Calculated properties

Ca5SnS6 in C2/m by DFT-r2SCAN → electron effective mass along [101] 0.44 m_e, b-axis electron effective mass 0.45 m_e, electron effective mass along [10−1] 0.51 m_e
Sr2Au3ZnSn4 in P-4m2 by DFT-r2SCAN → intraband plasma frequency 4.86 eV, Fermi velocity vF (rms) 8.53 ×10⁵ m/s, λ × ρ0 18.4 ×10⁻¹⁶ Ω m², ωp,min 3.80 eV, ħω_p (max) 5.31 eV, resistivity × MFP along the best axis 15.3 ×10⁻¹⁶ Ω m²
Y3NiSn5 in P-62m by DFT-r2SCAN → hyperbolic bandwidth 0.00 eV, absorptive part ε2 of the interband dielectric function averaged from 800 to 2500 nm 36
C16H24Br2O8 in P-1 by r2SCAN+rVV10 → incompressibility 14 GPa
CuTi2O2(PO4)2 in P21/c by DFT-r2SCAN → avg. spin mag. moment per Cu (own + induced) 1 μB
Li4Sc3InS8 in R-3m by DFT-HSE06 → calculated band gap Eg 2.3 eV
DyCoIn5 in P4/mmm by DFT-r2SCAN → indium 5p occupation number per atom 2.0, indium 5p band centre (filled states only, Fermi level at zero) -3.43 eV
La2Zn3 in Fdd2 by DFT-r2SCAN → unscreened free-carrier plasma energy ħω_p 2.45 eV, lowest of the three principal unscreened plasma energies 2.12 eV, first (lowest) plasmon energy 11.73 eV, Q_LSP (−ε′/ε″) at 633 nm 0.50, solar absorptance at zero transmittance 33 %, daylight transmission at 10 nm thickness 24 %
Cu3Au8Ga2 in P2/m by DFT-r2SCAN → EFG tensor eigenvalue Vzz for Ga -2.51 ×10²¹ V/m², (Vxx − Vyy)/Vzz at the Ga site 0.63, modulus of the gallium nuclear quadrupole coupling e²Qq/h 10.4 MHz, highest pure quadrupole resonance frequency of gallium 5.52 MHz
La3Pt3Ge in C2/m by DFT-r2SCAN → lanthanum 5d occupation number per atom 2.1, lanthanum 5d band centre (filled states only, Fermi level at zero) -2.59 eV, lanthanum 4f occupation number per atom 0.2, lanthanum 4f band centre (filled states only, Fermi level at zero) -2.24 eV, platinum 5d occupation number per atom 8.9, platinum 5d band centre (filled states only, Fermi level at zero) -3.39 eV
Tl2Cu3(AsF6)F6 in R-3m by r2SCAN+rVV10 → magnetic moment per atom 0.1 μB per atom
AuSc6O12 in R-3 by DFT-r2SCAN → Fermi-level density of states g(EF) in the presence of SOC 0.40 per eV per atom